First-principles data

Crystal; Case; Theory; E_vac − E_VBM [eV]
InBiBr6; neutral bismuth-on-indium antisite defect (Bi_In) in a sheet, supercell of 32 atoms at an in-plane biaxial strain of +2.4%; PBE+D3; 7.19
α-sodium azide(100) surface; 17.7-Å-thick slab; LDA; 5.76